According to r2SCAN+rVV10, the reaction Si-N + HCl → Si-Cl + H-N of one molecule with one Si-N bond in amorphous SiOCN network in which 11% of the atoms are hydrogen (simulation cell Si$_{40}$O$_{40}$N$_{18}$C$_{10}$H$_{14}$) (at one 1.75 Å bond picked for a low product, with the attacked Si bonded to 2 O and 2 N, and the leaving N to 3 Si at angles of 125° and 126° to the bond) (remark: this method missed its lab check on reaction energies; the glass is a bond-switching model) has a ΔG$_{rxn}$ (25 °C, each gas at 1 bar) of -0.54 eV, a ΔG$_{rxn}$ (400 °C, each gas at 1 bar) of 0.03 eV and a ΔG$_{rxn}$ (900 °C, each gas at 1 bar) of 0.78 eV.
At the rev-vdW-DF2 level, the band of the torsion of SH bonded to Zn (mixed with the bend of SH bonded to three Zn; the higher in wavenumber of 2 such; one mode per cell) on (110) face of zinc-blende ZnS covered with one H$_2$S per outermost zinc atom, with one in three molecules dissociated into SH and H (1.2 nm² cell) shows a harmonic wavenumber of 464 cm-1.
According to HISS, H interstitial defect in a low-density amorphous InGaZnO$_4$ network (5.24 g cm⁻³) (remark: a learned potential made the glass; not checked against measurements; leaves out levels buried in the valence band; some of its traps are shallow in r2SCAN, and may ionise in a larger cell) has a standard deviation over sites of the filled Kohn-Sham defect level (charge -1, as a hydroxyl beside two trapped electrons) of 0.54 eV.
According to r2SCAN ΔSCF on r2SCAN+rVV10 geometries, a C atom (bonded to 3 H and C; one of 4 alike) of gaseous tetrakis(ethylmethylamido)zirconium (Zr(NEtMe)4) (isolated molecule) (remark: its lab check passed, but lacked some of these elements) has a C 1s binding energy (referenced to the vacuum level, calibrated to one measured line) of 290.08 eV, a carbon 1s core-electron binding energy shift (ΔCEBE) from C bonded to 4 H in gaseous CH$_4$ of -0.76 eV, a C 1s BE shift, initial-state part (reference: C bonded to 4 H in gas-phase CH$_4$) of 0.11 eV and a final-state contribution to the C 1s core-level shift relative to C bonded to 4 H in gas-phase CH$_4$ of -0.87 eV.